DFT results

| Formula | Space group | Case | Theory | Remark | Result |
|---|---|---|---|---|---|
| amorphous In-Ga-Zn-O (In:Ga:Zn = 1:3:6) | - | O atom (neighbours Zn at 1.89 Å (which has 3 O), Zn at 1.99 Å (5 O), Zn at 2.00 Å (4 O), In at 2.23 Å (5 O)), defect-free, quenched sample 5 | HSE06 ΔSCF on r2SCAN geometries | not checked against measurements; a learned potential made the glass | O 1s core-level binding energy shift relative to the O average in the defect-free film -0.02 eV |
| α-cristobalite SiO2(101) surface with 4.9 single silanol groups per nm² | - | band of the bend of OH bonded to Si (mixed with the rock of CH3 bonded to N; the higher in wavenumber of 2 such; one mode per cell) at the reacting site after the step Hf-O-H* + SiH(NMe2)3 → Hf-O-SiH(NMe2)2* + HNMe2 (earlier: HfCl4 binds at O-H and loses Cl as HCl, then H2O replaces the grafted group's Cl with OH, releasing HCl (three times)), 1.6 nm² cell | r2SCAN+rVV10 | such values missed their lab check in r2SCAN+rVV10; the product may have lower forms | vibrational frequency in the harmonic approximation 1092 cm^-1 |
| m-HfO2 | - | substitutional Ti impurity at the Hf site complexed with a substitutional Lu impurity at the Hf site, charge +1, spin 1, about C1 symmetry, nucleus: Hf with 7 O at 2.03 to 2.21 Å, 4.46 Å from the atom with the most spin | DD-PBE0 on HSE06 geometries | hardly checked against measurements for such a metal; the isotropic part lacks core polarization | isotropic hyperfine coupling constant of ¹⁷⁷Hf -9.29 MHz; ¹⁷⁷Hf anisotropic hyperfine parameter b (A∥ = a + 2b) 0.58 MHz |
| SiO2 on 4H-SiC(1-100) | - | Si atom (bonded to 3 C at 1.83 to 1.88 Å and 1 Si at 2.25 Å; bonded to the added Si; 1.3 Å into the 4H-SiC from the interface) at Si on C's site (charge 0; 0.2 Å into the amorphous SiO2 from the interface) in a stack | r2SCAN ΔSCF on HSE06 geometries | atoms' shifts narrowly missed their lab check; one small model of the interface; the frozen core made Si's shifts 12% too large in test molecules | Si 2p binding energy minus its average over interior sites of the 4H-SiC without the defect -0.72 eV |
| CH3CH2OH* → CH3CH2O* + H* on Ru(0001) with 3.1 nm⁻² of preadsorbed N,N'-dimethylacetamidinate | - | 1.59 nm² cell, Me-amd: N,N'-dimethylacetamidinate | RPBE//rev-vdW-DF2 | any barrier to entering the layer is left out | apparent activation energy relative to the gas-phase reactant 1.93 eV |
| intermetallic TiAl | P4/mmm | C atoms randomly occupying interstitial sites, 5.9 per 100 lattice sites | LDA on PBEsol geometries | - | electronic density of states at the Fermi energy, N(E_F) 0.81 states/(eV atom) |
| nickel silicide Ni2Si | Pnma | Mn diffusing by the vacancy mechanism, on Ni's site, paired with a vacancy of Ni, axes b < a < c | r2SCAN | - | net Bader charge of the Mn atom in the transition state 0.56 e; local magnetic moment on Mn in the transition state 3.41 μ_B; defect relaxation volume in the saddle-point configuration 3.4 Å^3; shortest Mn-Si interatomic distance at the saddle point 2.28 angstrom; shortest Mn-Ni interatomic distance at the saddle point 2.43 angstrom |
| intermediate of the gas-phase silylation Cu(dmap)2 + SiHCl3 → Cu(SiCl3)(dmap) + Hdmap | - | doublet, whose only reacting bonds are the old Cu-O and the new H-O; Hdmap: 1-dimethylamino-2-propanol, dmap: 1-dimethylamino-2-propoxide | PW6B95-D3(BJ)//ωB97X-D3(BJ) | not checked against measurements | enthalpy change from the free reactants at 298 K 8.6 kJ mol⁻¹ |
| a-InZnO (In:Zn = 5:1) | - | O atom (bonded to 2 In and 1 Zn; 3.17 Å from the defect) at interstitial H (charge -1; as a hydroxyl; nearest metals Zn at 2.5 Å, Zn at 2.7 Å, In at 2.8 Å, In at 2.8 Å and In at 2.9 Å) | r2SCAN | such values missed their lab check; a learned potential made the glass; it may ionize in a larger cell; metals trap two of the electrons, and in HSE06 such forms are almost never as stable as charge +1 | ¹⁷O quadrupole coupling C_Q (eQV_zz/h) 3.67 MHz; EFG asymmetry parameter η 0.36 |
| amorphous In-Ga-Zn-O (In:Ga:Zn = 3:2:1) | - | O atom (bonded to 3 In and 1 Ga; 3.97 Å from the defect) at an O vacancy (charge 0; the missing O was bonded to 1 In and 2 Ga; nearest metals In at 1.7 Å, Ga at 1.8 Å, Ga at 2.6 Å, Ga at 3.1 Å and In at 3.8 Å) | LAK on r2SCAN geometries | such values missed their lab check; a learned potential made the glass | ¹⁷O quadrupole coupling C_Q (eQV_zz/h) -1.94 MHz |
| vanadium nitride V2N | P-31m | substitutional Mg impurity at the vanadium site, rich limits set by the pure elements or spontaneous vacancies, ignoring other compounds | r2SCAN | not checked against measurements | heat of solution of bulk magnesium at the V-rich limit 1.63 eV; heat of solution of bulk magnesium at the N-rich limit -0.01 eV |
| RuAl | Pm-3m | Ca migration by the vacancy mechanism, on Al's site, paired with a vacancy of Al, rich limits set by the pure elements or spontaneous vacancies, ignoring other compounds | r2SCAN | this method missed its lab check; an upper bound; the vacancy wasn't relaxed in its final electronic state; diffusion in real samples may be far faster | Q with thermal equilibrium vacancies (Ru-rich limit) 5.44 eV; Q with thermal equilibrium vacancies (Al-rich limit) 6.86 eV |
| amorphous InGaZnO4 | - | O atom (neighbours Ga at 1.86 Å (which has 4 O), Zn at 2.05 Å (5 O), Zn at 2.06 Å (4 O), In at 2.20 Å (5 O); 2.38 Å from the defect) at an O vacancy with one H 2.7 Å away (charge -1; as H on metal; the missing O was bonded to 1 In and 2 Zn; the metals nearest to the vacant site are Zn at 1.2 Å, Zn at 1.8 Å, In at 2.3 Å, Ga at 2.9 Å and Ga at 2.9 Å) | HSE06 ΔSCF on r2SCAN geometries | not checked against measurements; a learned potential made the glass; metals trap two of the electrons, and in HSE06 such forms are almost never as stable as charge +1; without the cell's charged background, about 0.2 eV higher per unit of positive charge | O 1s core-level binding energy shift relative to the O average in the defect-free film 0.26 eV |
| niobium nitride Nb4N3 | I4/mmm | H_{i} migration | RPBE on rescaled r2SCAN geometries | not checked against measurements; a lower path may have been missed | migration energy for three-dimensional diffusion excluding zero-point energy 3.26 eV; E_m for 3D diffusion (incl. r2SCAN ZPE) 3.38 eV |
| Cl-terminated Ge(100)-(2×1) (one Cl per dimer atom) | - | recoil ejection of GeCl from the surface, kick 50° from the outward normal at a random open azimuth to the group GeCl as a whole, which has 3 Ge-Ge bonds to the surface and whose Ge lies 2.03 Å below the highest atom, 1.28 nm² cell at 0 K, one trajectory after a recoil of 10.4 eV | r2SCAN molecular dynamics | - | strongest force attracting the GeCl species back towards the surface 1.94 eV/Å; outward normal displacement Δz of GeCl at the force maximum 0.760 angstrom; ejection angle from the surface normal as the GeCl clears the surface 67 degrees; parallel kinetic energy E_∥ of GeCl on clearing the surface 3.19 eV; internal (rotational + vibrational) kinetic energy of the ejected GeCl as it comes clear 0.07 eV; total kinetic energy of the slab atoms at the moment the GeCl comes clear 0.80 eV |
| isolated Bi adatom at the A-type step (square microfacet) of Pd(111) | - | - | transition-state theory on PBEsol | the same calculation in r2SCAN+rVV10 missed its lab check on barriers | step-edge diffusion hop rate per path along the lower side of the step at 25 °C 180000 s⁻¹; step-edge diffusion hop rate per path along the lower side of the step at 100 °C 4.7e+06 s⁻¹; step-edge diffusion hop rate per path along the lower side of the step at 250 °C 1.9e+08 s⁻¹; step-edge diffusion hop rate per path along the lower side of the step at 400 °C 1.5e+09 s⁻¹ |
| single P adatom on the Fe(100) surface | - | - | transition-state theory on r2SCAN+rVV10 with RPBE's prefactor | this method missed its lab check on barriers | k_hop per path along the easiest direction (T = 25 °C) 4.8e-15 s⁻¹; k_hop per path along the easiest direction (T = 100 °C) 1.3e-09 s⁻¹; k_hop per path along the easiest direction (T = 250 °C) 0.0021 s⁻¹; k_hop per path along the easiest direction (T = 400 °C) 5.9 s⁻¹ |
| reaction (CH3)2NNH2* → N(CH3)2* + NH2* on Rh(111) precovered with 1.9 (MeCp) per nm² | - | 1.57 nm² cell | harmonic transition-state theory on optB88-vdW//rev-vdW-DF2 | the same calculation in rev-vdW-DF2 missed its lab check on clean surfaces' barriers; may be too fast, as any rise to the separated fragments isn't counted | lg(k_fwd/s⁻¹) at 200 °C 9.4; lg(k_fwd/s⁻¹) at 300 °C 10.0; lg(k_fwd/s⁻¹) at 400 °C 10.4 |
| CH3CH(CH3)OH(ads) → CH3CH(CH3)O(ads) + H(ads) on Mo(110) at a N(CH3)2 precoverage of 4.5 nm⁻² | - | 1.12 nm² cell | RPBE//rev-vdW-DF2 | the layer rearranges into a higher form than its reference, and a lower one may exist; it binds differently on the clean surface | ΔE_TS relative to the clean surface (gas-phase reference for both) 1.58 eV |
| inward diffusion of O at the Al-terminated NiAl(100) surface | - | the most weakly bound atom of an adsorbed layer of 10.6 O atoms/nm² (7 per cell), with the others left on the surface, from its most stable site on the surface to that up to 2.15 Å deep | RPBE + harmonic transition-state theory on rescaled rev-vdW-DF2 geometries and vibrations | not checked against measurements; the layer reconstructs the surface, and other reconstructions may be lower; metastable, as a structure with a displaced host atom lies lower; a whole plane shifted sideways, so it may depend on the slab's size; rough, as the saddle is mainly a motion of other atoms; the saddle leads to a state with a displaced host atom | log10 of the rate coefficient in 1/s at 200 °C -3.5; log10 of the rate coefficient in 1/s at 300 °C -0.6; log10 of the rate coefficient in 1/s at 400 °C 1.5 |
| silicon–carbon bond scission by the OH⁻ ion in water for SiC or SiCO modeled as the cluster SiF3-CH2Si(OH)3 | - | 3 further explicit waters, etchant at 1 mol/L, associative path | ωB97M-V/C-PCM//B3LYP-D4 | this method missed its lab check | free energy of the pre-reaction complex with respect to the isolated reactants at 25 °C -16.7 kJ mol⁻¹; Gibbs energy of the first transition state relative to the separated reactants (2 Si-O bonds form and H transfer, 25 °C) 30.4 kJ/mol; ΔG of the adduct intermediate with respect to the separate reactants at 25 °C -26.6 kJ mol⁻¹; Gibbs free energy of TS2 (Si–C bond cleavage with H transfer) relative to the separated reactants at 25 °C 71.0 kJ mol⁻¹; relative Gibbs energy of the post-reaction complex (25 °C, separated reactants as zero) -171.5 kJ mol⁻¹ |
| diamond cubic Si | Fd-3m | Zn substitutional complexed with an As substitutional, net spin 1 μB at charge 0 and 0 μB at charge -1 | HISS | such values missed their lab check | reorganization energy in charge state 0, from the optimized geometry of charge state -1 0.16 eV; Huang–Rhys factor in charge state 0, starting from the geometry of charge state -1 6.7; accepting-mode phonon energy ħΩ for charge state 0, along the 0/-1 configuration coordinate 24 meV; reorganization energy in charge state -1, from the optimized geometry of charge state 0 0.20 eV; Huang–Rhys factor in charge state -1, starting from the geometry of charge state 0 6.9; accepting-mode phonon energy ħΩ for charge state -1, along the 0/-1 configuration coordinate 29 meV |
| rutile TiO2 | - | vacancy on the O sublattice, net spin 1 μB at charge +1 and 2 μB at charge 0 | HSE06 | depends on the cell's size; the host also self-traps holes; from an extrapolated curve; such barriers missed their lab check, and real ones can be far lower | classical thermal barrier for hole capture from the 1D configuration-coordinate model, starting charge state 0 1.49 eV; activation barrier for capture of a hole at charge 0, Marcus model 1.47 eV |
| wurtzite-phase ZnO(0001) ALD starting surface with 5.6 bridging hydroxyls (OH) per nm² | - | reaction O-GaCl2* + H2O → O-GaCl(OH)* + HCl (co-reactant's ligand exchange; following O-H* + GaCl3 → O-GaCl2* + HCl; the grafted Ga is bonded to one O and one OH of the surface), 1.08 nm² cell | r2SCAN+rVV10 | the polar slab has an unscreened field; the reference surface relaxed to a lower form; the saddle covers only part of the step | ΔZPE‡ (transition state minus adsorbed state) -0.02 eV; ΔZPE of the transition state relative to the separated reactants 0.05 eV |